Calculated properties

At the HSE06 momentum matrix elements and transition energies level, the Mg–P center in Al$_4$Ga$_{31}$In$_1$N$_{36}$ shows a radiative electron capture coefficient of 0.764 10⁻¹³ cm³/s.
According to HSE06 momentum matrix elements and transition energies, the Sr center in GaN has a radiative electron capture coefficient of 0.186 10⁻¹³ cm³/s.